crystal, symmetry, system, theory, remark, result
monoclinic HfO2, P21/c, N on O's site next to Ta on Hf's site, DFT-r2SCAN, the host may rearrange around N_O–Ta_Hf(+5), metastable trap level Et − Ev (5+/4+) 0.29 eV
baddeleyite (zirconium oxide), -, Si-N pair (SiZr–NO), DFT-HSE06, -, metastable trap level Et − Ev (2+/+) 2.37 eV; metastable trap depth Ec − Et (2+/+) 2.84 eV; metastable trap level Et − Ev (+/0) 2.58 eV; metastable trap depth Ec − Et (+/0) 2.63 eV; metastable trap level Et − Ev (0/−) 1.82 eV; metastable trap depth Ec − Et (0/−) 3.39 eV